Compound, Space group, System, Functional, Result
SrNi2Si, #166, -, HSE06, bulk modulus B0 84 GPa
monoclinic HfMo2O8, #15, -1% isotropic strain within the (001) plane, optB86b-vdW, calculated min. direct gap 3.081 eV